First-principles data

amorphous InGaZnO4 of low density (5.24 g/cm³), O atom (bonded to 2 Ga and 1 Zn; 3.30 Å from the defect) at interstitial H (charge -1; as a hydroxyl; nearest metals In at 2.6 Å, Zn at 2.6 Å, Ga at 3.0 Å, Ga at 3.0 Å and Ga at 3.1 Å)
functional: r²SCAN
remark: not checked against measurements; a learned potential made the glass; metals trap two of the electrons, and in HSE06 such forms are almost never as stable as charge +1; without the cell's charged background, about 0.2 eV higher per unit of positive charge; with the core hole its sign may differ
initial-state O 1s binding-energy shift (relative to its element's mean in the defect-free film): -0.51 eV
initial-state O 1s binding-energy shift (relative to the same atom without the defect): 0.10 eV